{"formula": "clean Ru(0001) surface", "case": "surface Ru atom (bonded to 9 Ru, and to F of the adsorbate; level with the adsorbate-free surface's top heavy atom; one of 8 alike) beside reacted NF3 (split into N (on Ru) and 3 × F (on Ru)), at a coverage of 0.99/nm²", "xc": "r²SCAN+rVV10", "remark": "other products may be lower", "minimum bond distance r_min(Ru–Ru) [Å]": 2.56, "longest Ru-Ru bond distance [Å]": 2.77, "r(Ru_surf–F_ads) [Å]": 2.25}